First-principles data

titanium tantalum tungsten nitride (TiTa2WN4) (P3m1) by DFT-r2SCAN -> electronic density of states near the Fermi level (within about 0.2 eV) 0.242 states/eV per atom
MoAl5 (P6322) by MS1 -> electronic density of states near the Fermi level (within about 0.4 eV) 0.196 states/eV per atom
indium gallium aluminum phosphide (In2Ga3AlP6) (Pm), Pb-on-Ga substitution (site 2 of 3), 1 of 6 replaced by TASK (remark: doubtful) -> net magnetic moment of the simulation cell (spin only) 0.251 μ_B, max. atomic spin moment m_s 0.038 μ_B
TiRh8 intermetallic, thin (110)-oriented layer, approximately 11 Å thick, {100} in cubic notation, with platinum replacing the outermost rhodium by DFT-HSE06 -> electronic density of states near the Fermi level (within about 0.2 eV) 0.648 states/eV per atom
palladium fluoride (PdF4), thin (100)-oriented layer, ca. 12 Å thick, outermost fluorine exchanged for bromine by HISS (remark: doubtful: this k-mesh is coarse for a metal) -> electron affinity 7.64 eV
IrAl3 intermetallic (P63/mmc), Ga-on-Ir substitution, dopant: Ga, 25% by MN15-L -> electronic density of states near the Fermi level (within about 0.4 eV) 0.270 states/eV per atom
Zn4Hg2Cd2Se5S3 (Pm) by ωB97X (remark: doubtful: it includes the strain energy of another functional's geometry) -> mixing energy relative to CdHgZn2S4 and CdHgZn2Se4 in the R3m structure 10.71 meV atom⁻¹
Ga8Al3 intermetallic (C2/m), (100) surface, d_slab = 4.3 Å by DFT-PBEsol -> γ_surf 0.79 J m⁻²